[r2SCAN on HSE06 geometries] 4H-SiC, Ag in an interstitial position, 4H polytype, charge 0, spin 1/2, about Cs symmetry, nucleus: Si with 4 C at 1.87 to 1.90 Å and 1 Si at 2.55 Å, 2.55 Å from the atom with the most spin, mean of 2 alike (remark: this charge is never the stable one; the isotropic part lacks core polarization): isotropic part of the ²⁹Si hyperfine tensor = -26.9 MHz, anisotropic part b of the silicon-29 hyperfine interaction (where A∥ = a + 2b) = -0.23 MHz
[r2SCAN on HSE06 geometries] sinoite (Si2N2O), Co on the Si site, charge +1, spin 3, about C1 symmetry, nucleus: Si with 1 O at 1.61 Å and 3 N at 1.71 to 1.75 Å, 3.09 Å from the atom with the most spin (remark: the isotropic part lacks core polarization): isotropic part of the ²⁹Si hyperfine tensor = 2.63 MHz, anisotropic part b of the silicon-29 hyperfine interaction (where A∥ = a + 2b) = -0.36 MHz
[DD-PBE0 on HSE06 geometries] Si, Sn–Te complex (Sn_Si–Te_Si), charge +1, spin 1/2, about C3v symmetry, nucleus: Si with 4 Si at 2.35 to 2.36 Å, 3.62 Å from the atom with the most spin, mean of 6 alike (remark: probably depends on the cell's size; the isotropic part lacks core polarization): isotropic part of the ²⁹Si hyperfine tensor = -9.07 MHz, anisotropic part b of the silicon-29 hyperfine interaction (where A∥ = a + 2b) = -0.42 MHz
[DD-PBE0 on HSE06 geometries] α-quartz SiO2, Hf–Mg complex (Hf_Si–Mg_Si), charge -1, spin 1/2, about C1 symmetry, nucleus: Si with 4 O at 1.61 to 1.62 Å, 3.14 Å from the atom with the most spin (remark: HSE06, which gave the structure, may spread the hole too far; the isotropic part lacks core polarization): isotropic part of the ²⁹Si hyperfine tensor = 0.29 MHz, anisotropic part b of the silicon-29 hyperfine interaction (where A∥ = a + 2b) = -0.46 MHz
[PBEsol on HSE06 geometries] beta-Si3N4, Si–Ti complex (Si_N–Ti_Si), charge 0, spin 1/2, on the N site with 3 Si at a mean 1.73 Å, about Cs symmetry, nucleus: Si with 3 N at 1.78 to 1.79 Å, 2.5 Å from the atom with the most spin (remark: the isotropic part lacks core polarization): isotropic part of the ²⁹Si hyperfine tensor = 54.4 MHz, anisotropic part b of the silicon-29 hyperfine interaction (where A∥ = a + 2b) = 1.17 MHz